DFT results

- IrB$_{2}$ in P6$_{3}$/mmc, hexagonal: PBEsol volume 9.4 Å³ per atom
- Li$_{4}$OBr$_{2}$ in I4/mmm, tetragonal: HSE06 volume 15.0 Å³ per atom
- CaZnSi$_{2}$N$_{4}$ in I$\bar{4}$, tetragonal: PBEsol bulk modulus 161 GPa
- CaGa3Al in I4mm, at 2 GPa: AM05 calculated band gap 0.00 eV